[r2SCAN] BHO4Zn2 (space group P21, #4): highest infrared-active longitudinal optical mode frequency = 3554 1/cm
[r2SCAN+U and HSE06] TaMoO4 (space group I41md): highest infrared-active longitudinal optical mode frequency = 819 1/cm
[r2SCAN and r2SCAN+rVV10] BSe3Sn (space group P1, #1): highest infrared-active longitudinal optical mode frequency = 649 1/cm
[r2SCAN and r2SCAN+rVV10] AgBaBiS3 (space group P21/m, #11): highest infrared-active longitudinal optical mode frequency = 270 1/cm
[r2SCAN+U and HSE06] orthorhombic FeGaO3 (space group Pna21): highest infrared-active longitudinal optical mode frequency = 759 1/cm
[r2SCAN] body-centered orthorhombic beryllium hydride: highest infrared-active longitudinal optical mode frequency = 2085 1/cm
[r2SCAN+U and HSE06] Mg2O6ScW (space group P1, #1): highest infrared-active longitudinal optical mode frequency = 830 1/cm
[r2SCAN and r2SCAN+rVV10] Cd2ZnSe2S (space group Cmc21): highest infrared-active longitudinal optical mode frequency = 322 1/cm